Simulation summary

The (101) surface of TiAu2 in I4/mmm (12.7 Å film) was studied in HISS, where its magnetic moment per atom equals 0.4 Bohr magnetons per atom.
Within r²SCAN, the (110) surface of RhZn in Pm-3m (18.9 Å film) is found to have a surface energy per unit area of 1.9 J m-2.
Pd<sub>2</sub>TaV in P4mm was studied in PET-OMat-S (machine-learned potential), where its volume equals 16 Å3/atom.
Within r²SCAN, the (11-20) facet of CNTa<sub>2</sub> in P-6m2 (8.9-Å-thick slab) is found to have a work function Φ of 4.5 eV.